First-principles data

GaSiTe₃ (#162) (start: HSE06) was studied in G₀W₀@HSE06, where its least direct gap by G0W0 from HSE06 equals 0.85 eV and its excess of the least direct gap over the band gap by G0W0 from HSE06 equals 0.31 eV.
Mg₄Se₃S (#160) was studied in r2SCAN's bands fitted to HSE06's (with spin-orbit coupling), where its band gap of the bands used, in HSE06 with spin-orbit coupling equals 3.50 eV.
SnAsS (P-1) was studied in r2SCAN+rVV10, where its shear modulus equals 10 GPa and its Young's modulus equals 27 GPa.
SbSe₂ (#12) was studied in HSE, where its calculated least direct gap equals 1.29 eV.
Ba4SnO6 (R-3c) was studied in r²SCAN, where its bulk modulus equals 83 GPa.
Within r2SCAN+rVV10, SrCu4As2 (R-3m) is found to have a density of 7.03 g/cm³, a cohesive energy of 3.93 eV/atom and a states at Fermi level of 0.22 per eV per atom.
Ag₂HgSiTeS₃ (#8) was studied in r²SCAN, where its density equals 5.72 g/cm³, its energy above competing phases equals 70 meV/atom and its cohesive energy equals 3.07 eV/atom.
Hf3C2N (Immm) was studied in r²SCAN, where its root-mean-square Fermi velocity equals 9.44 10⁵ m/s, its plasma frequency along a equals 5.62 eV, its plasma frequency along b equals 6.11 eV and its plasma frequency along c equals 5.58 eV.